- In<sub>2</sub>AlP<sub>2</sub>As (space group No. 156), -4.5% biaxial strain in (0001), no Poisson relaxation: M06 calculated band gap 2.54 eV
- Ca2FeAgO6 (space group R-3): HSE06 magnetic moment 0.42 μB/atom
- Bi<sub>2</sub>Se<sub>2</sub>IBr (space group No. 6): r²SCAN+D3(BJ) highest zone-centre vibration of the computed cell 180.0 cm⁻¹, energy of mixing from BiSeI and BiSeBr in the P21/m structure 0.351 meV/atom
- Ag<sub>2</sub>In (space group No. 59): MACE-MPA-0 (machine-learned potential) formation energy -0.02 eV/atom
- InAl<sub>4</sub>P<sub>5</sub> (space group No. 160), +1% biaxial strain in (0001), no Poisson relaxation: HSE06 calculated band gap 1.90 eV
- PdZn<sub>5</sub> (space group No. 189): r2SCAN density of states within about 0.2 eV of the Fermi level 0.245 states/eV per atom, Drude plasma energy (mean over directions) 7.955 eV, Drude plasma energy (in the basal plane) 7.656 eV, Drude plasma energy (along c) 8.522 eV, resistivity times mean free path, ρλ (mean over directions) 9.198 10⁻¹⁶ Ω m², resistivity times mean free path, ρλ (in the basal plane) 9.696 10⁻¹⁶ Ω m²
- Pt<sub>3</sub>Cu (space group No. 194): r²SCAN+rVV10 formation energy -0.08 eV/atom
- YScRuAg (space group No. 99): r2SCAN calculated band gap 0.00 eV